Computed values

chromous sulfide in #194, on the lattice of CrSe by BEEF-vdW (remark: without LO-TO splitting) => highest Γ-point phonon frequency 224 cm⁻¹
YCuSTe in R-3m by r2SCAN meta-GGA (remark: without LO-TO splitting) => highest Γ-point phonon frequency 299 cm⁻¹